First-principles data

r²SCAN run on CCdFKO3 (P-6c2) finished: distance to the next valence band = 0.00 eV
r²SCAN run on ordered PbZr0.5Ti0.5O3 (Cm) finished: distance to the next valence band = 0.81 eV